Simulation summary

At the DD-r²SCAN level, interstitial Te in zinc-blende CdTe (F-43m) (net spin 0 μB at charge +2 and 1 μB at charge +1) (remark: the same atoms are lower as another defect; one vibration describes it poorly; from an extrapolated curve; such values missed their lab check) shows a Huang–Rhys factor in charge state +2, starting from the geometry of charge state +1 of 99. At the B3LYP-D4/C-PCM level, the fourth intermediate in the aqueous cleavage of the Si-N bond of Si(NHSiH3)(NH2)2-NHSiH3 (a cluster model of silicon nitride) by H2F3⁻ (3 further explicit waters, etchant at 1 mol/L, associative path; at this point: adduct) shows a Si-N bond distance (bond to the leaving group) of 1.926 Å. At the HSE06 on r²SCAN geometries level, an In atom (bonded to 6 O; 3.86 Å from the defect) at interstitial H (charge -1; as a hydroxyl; nearest metals Zn at 2.5 Å, Zn at 2.6 Å, Zn at 2.6 Å, In at 2.7 Å and In at 2.7 Å) in amorphous indium-zinc oxide (1:2 In:Zn) (remark: such values missed their lab check, which had only other elements; a learned potential made the glass; it may ionize in a larger cell; metals trap two of the electrons, and in HSE06 such forms are almost never as stable as charge +1; includes a lasting rearrangement of the glass) shows a nuclear quadrupole interaction constant C_Q(¹¹⁵In) of 120 MHz. At the level of a mean-field microkinetic model on r²SCAN+rVV10//rev-vdW-DF2 (worse than guessing on published processes), thermal ALD of NiSi on Ni/Si-terminated NiSi(010) (axes b < a < c) from Ni(CH2CHCH2)2, then SiH2I2 (doses: 10 Pa for 2 s then 100 Pa for 10 s, with 5 s purges) (remark: this model missed its lab check; growth from the precursor alone may be false; the precursor already loosens a ligand as it lands; the model has no sink for the precursor's carbon, so any that stays limits growth; some by-products' volatility is assumed; saturation is unsure, as dense layers rebuild the surface; no growth of NiSi, with solid C favoured; that may be false, as this functional puts deposition too far uphill) shows a net Ni growth per cycle at 100 °C of 0.00 atoms/nm², a net Si growth per cycle at 100 °C of 0.00 atoms/nm², a net Ni growth per cycle at 200 °C of 0.037 atoms/nm² and a net Si growth per cycle at 200 °C of 0.050 atoms/nm². According to ωB97X-D3(BJ), gaseous W(CH3S)F5 has a μ_tot of 3.46 D. At the r²SCAN+rVV10 level, a free-standing (100) slab of antipolar orthorhombic (Pbca) HfO2 with 7 cation layers (Miller indices referred to a 10.0 × 5.2 × 5.0 Å cell, clean surface) (remark: not checked against measurements) shows an effective coordination number in cation layer 7, counted from the surface with the higher vacuum level of 5.4. According to r²SCAN, K at an interstitial site in Y3Al5O12 garnet (remark: a lower state may be missing) has a number of unpaired electrons in the +1 charge state of 0.0 and a number of unpaired electrons in the 0 charge state of 1. At the ωB97X-D3(BJ) level, the gas-phase ligand exchange Mo((CH3)3CN)2(N(CH3)2)2 + SiH2Cl2 → Mo((CH3)3CN)2(N(CH3)2)Cl + SiH2ClN(CH3)2 shows a ΔS‡ (298 K, 1 bar, singlet path, vs. separated reactants) of -238.2 J/(mol K) and a zero-point energy correction to the activation enthalpy from separated reactants (singlet pathway) of 12.9 kJ/mol. According to r²SCAN ΔSCF on HSE06 geometries, a Si atom (bonded to 1 F at 1.59 Å, 1 O at 1.64 Å and 2 Si at 2.36 Å; bonded to the added F; 0.5 Å into the Si from the Si/SiO2 interface at the channel's lower face) at a Si dangling bond (backed by two Si and one O) with added F (charge 0; 0.2 Å into the amorphous SiO2 from the Si/SiO2 interface at the channel's lower face) in a stack of La-incorporated HfO2/SiO2 on Si(001) (remark: atoms' shifts narrowly missed their lab check; one small model of the interface; the frozen core made Si's shifts 12% too large in test molecules) has a Si 2p binding energy shift with respect to the same atom without the defect of 0.84 eV. According to HSE, Cr incorporated on the Ti sublattice in rutile TiO2 (P42/mnm) (charge 0, spin 1, about C2 symmetry, nucleus: Ti with 6 O at 1.90 to 2.01 Å, 2.93 Å from the atom with the most spin, mean of 2 alike) has a spin density integrated over the atom's Voronoi cell of 0.007 electrons, a s-projected spin magnetization within the atom's PAW sphere of 0.002 electrons, a site-projected net spin of p character (PAW sphere) of 0.001 electrons and an integrated d spin density inside the atomic PAW sphere of 0.006 electrons. According to harmonic transition-state theory on rev-vdW-DF2, the reaction Si2H6* → SiH3SiH2* + H* on Si-terminated CoSi2(111) precovered with 2.7 Me-amd per nm² (1.49 nm² cell, Me-amd: N,N'-dimethylacetamidinate) (remark: this method missed its lab check on clean surfaces' barriers; the layer rearranges into a lower form than its reference; the layer rearranges into a higher form than its reference, and a lower one may exist; the layer has a lower arrangement that the search missed) has a log10 of the backward rate constant in site⁻¹ s⁻¹ at 300 °C and unit coverages of 3.8. According to PBEsol ΔSCF on r²SCAN+rVV10 geometries, a P atom (bonded to 3 N, and to Cu of the surface) of intact adsorbed P(NMe2)3 on uncovered (111) face of copper (adsorption density 1.14 nm⁻²) (remark: its lab check passed, but had no case like this) has an EB(P 2p3/2) (EF = 0, calibrated to one experimental line) of 131.90 eV. At the r²SCAN+rVV10 level, Mo(CO)6 adsorbed on bare wurtzite-phase ZnO(10-10) (molecularly adsorbed at 0.75 per nm²) shows an adsorption-induced deformation energy of the surface of 1.39 eV, an energy cost of distorting the adsorbate from its free geometry to its adsorbed geometry of 1.59 eV, an E_int between the deformed adsorbate and surface of -4.51 eV and a nonlocal dispersion contribution to the adsorption energy of -0.62 eV. According to r²SCAN-D4//ωB97X-D3(BJ), gaseous Hf(CF3)(NMe2)3 (name: tris(dimethylamido)(trifluoromethyl)hafnium) (remark: not checked against measurements; the ion is at best metastable) has an anion vertical detachment energy of 1.13 eV. According to ωB97M-V//r²SCAN+rVV10, the reaction Zr* + 4 F* + 3 Si(CH3)3(OCH3)(g) → Zr vacancy + ZrF(OCH3)3(g) + 3 SiF(CH3)3(g) at a top Zr atom (originally bonded to 6 F; already out on the surface, 6.4 Å from its lattice site) on fluorinated m-ZrO2(-111), F areal density 18.0 × 10¹⁴ cm⁻² (1.33 nm² supercell with the surface rebuilt) (remark: r2SCAN+rVV10 missed its lab check on which materials etch; the surface has many rebuilt forms, and lower ones may exist; the surface is metastable, as it has a lower form) has a total reaction energy per atom removed of 2.27 eV. According to HSE06+D3(BJ), an O dangling bond (backed by one Si) with added H near the interface of amorphous SiO2 on monolayer MoS2 (3.4 Å from interface 2 on the amorphous SiO2 side) (remark: one site in one model; a lower structure may be missing; this method missed its lab check) has a hydrogen binding energy (positive when bound, relative to the free atom) for a charge-conserving reaction at q = 0 of 5.52 eV, a binding energy (positive if bound) relative to a free H atom, Fermi level at the VBM of monolayer MoS2 of 5.52 eV, a binding energy of H relative to the free atom (positive = bound), Fermi energy at the gap centre of monolayer MoS2 of 5.32 eV and a H binding energy vs. the free atom, positive when bound, EF at the 1L-MoS2 CBM of 4.26 eV.